* methylated a-SiO₂ (SiOCH model) with 2.8 Si-CH₃ and 1.4 OH per nm², imidazole adsorbed, simulation cell cross-section 1.45 nm²: ωB97M-V//r2SCAN+rVV10 (remark: not checked against measurements; one patch of a glass that a learned potential made; the slab may have a lower form) adsorption energy of the intact molecule, negative when bound -1.06 eV